crystal  system  theory  remark  electron affinity [eV]
Si₃N₄  slab cut parallel to the (0001) plane, thickness ≈ 7 Å  PBEsol  -  3.89
Bi2GaSbS6  sheet  r2SCAN  doubtful  4.95